| formula | space group | system | method | remark | carbon-13 contact hyperfine coupling [MHz] | ¹³C anisotropic hyperfine parameter b (A∥ = a + 2b) [MHz] | net unpaired spin inside the atomic Voronoi polyhedron [electrons] |
|---|---|---|---|---|---|---|---|
| 4H-SiC | - | oxygen–oxygen defect pair (O_i–O_i), 4H polytype, charge +1, spin 1/2, about Cs symmetry, nucleus: C with 4 Si at 1.87 to 1.90 Å, 2.93 Å from the atom with the most spin, mean of 2 alike | PBEsol on HSE06 geometries | this charge is never the stable one | 12.6 | 2.86 | 0.025 |
| C | Fd-3m | vacancy of C next to a vacancy of C, charge 0, spin 1, about C2 symmetry, nucleus: C with 4 C at 1.54 to 1.55 Å, 2.43 Å from the atom with the most spin, mean of 2 alike | DD-PBE0 on HSE06 geometries | the ground state is unsure; may be spin-contaminated | 13.9 | 2.02 | 0.031 |
| monoclinic HfO2 | P21/c | C on O's site next to N on O's site, charge 0, spin 1/2, on the O site with 4 Hf at a mean 2.20 Å and the O site with 3 Hf at a mean 2.08 Å, about C1 symmetry, nucleus: C with 1 N at 1.46 Å and 3 Hf at 2.14 to 2.31 Å, part of the defect and with the most spin | PBEsol on HSE06 geometries | this charge is never the stable one | 40.3 | 44.8 | 0.525 |
| alpha-quartz SiO2 | - | carbon–copper defect pair (C_O–Cu_i), charge +1, spin 1, about C1 symmetry, nucleus: C with 2 Si at 1.79 Å and 1 Cu at 1.90 Å, part of the defect and with the most spin | DD-PBE0 on HSE06 geometries | the ground state is unsure | 71.4 | -24.7 | 1.111 |
| beta-Si3N4 | - | aluminum–carbon defect pair (AlSi–CSi), charge 0, spin 1/2, about C1 symmetry, nucleus: C with 3 N at 1.35 to 1.41 Å, part of the defect, 2.58 Å from the atom with the most spin | DD-PBE0 on HSE06 geometries | - | 0.15 | 0.78 | -0.001 |